HISS predicts that the (010) face of Ca-Cu-Bi compound CaCuBi in Pnma, No. 62 (9.2 Å film) has an ionization potential of 3.66 eV.
DFT-r2SCAN gives the Dy-Ag-Au compound DyAgAu4 in I-4m2, No. 119 a volume of 19.8 Å³ per atom.
DFT-r2SCAN predicts that the (10-11) surface of HfV6Sn6 in P6/mmm (4.1 Å film) has a work function of 4.50 eV.
HSE12s+SOC gives the (10-10) face of La-Sc compound La2Sc in R32, No. 155 (3.6 Å film) a density of states within about 0.2 eV of the Fermi level of 1.871 states/eV per atom.
DFT-r2SCAN gives Ti8Nb in I4/mmm a density of states within about 0.2 eV of the Fermi level of 1.516 states/eV per atom.
optB88-vdW gives the Hf-Zr-Pd compound Hf2ZrPd9 in P4/mmm, No. 123 (remark: doubtful: the average over energy may be far from the value at the Fermi level itself, and can even change the other way) a density of states within about 0.4 eV of the Fermi level of 0.677 states/eV per atom.
GAM predicts that Pt-site Au in Ba-Mg-Pt-Zn compound BaMgPt2Zn in I-4m2, No. 119 (1 in 10) has a density of states within about 0.4 eV of the Fermi level of 0.369 states/eV per atom.
PBEsol+DMFT gives P substituting for Te (next to 3 Mn and 1 Pd) in MnPdTe2 in R3m (1 in 14) a largest lasting moment of a d shell in the paramagnet of 3.839 μB and a largest instantaneous moment of a d shell of 3.951 μB.
DFT-HSE06 predicts that CdCuSi2P4 in I-4, No. 82 (remark: doubtful: it includes the strain energy of another functional's geometry) has a formation energy of -0.14 eV per atom.
DFT-PBEsol predicts that the (11-20) surface of ZnGeN2 in R3m (6.4 Å film) has an electron affinity of 4.94 eV.
HSE06+D3 gives vanadium diselenide in P-6m2, No. 187 a net magnetic moment of 0.33 μB per atom.
EAM (force field) gives the Ta-Co compound Ta5Co in C2/m, No. 12 a volume of 16.8 Å³ per atom.